With PBEsol, we obtain for the band of the Si-O stretch of O bonded to Hf and Si (mixed with the Hf-O stretch of O bonded to Hf and Si; one mode per cell) at the reacting site before the step O-HfCl3* + MeOH → O-HfCl2(OMe)* + HCl (earlier: HfCl4 binds at O-H and loses Cl as HCl) on (101)-oriented alpha-cristobalite SiO2 with 4.9 Q3 Si-OH surface sites per nm² (1.6 nm² cell) (remark: not checked against measurements; rough, from few k-points) an in-plane infrared intensity I_x + I_y per cell of 240 km/mol.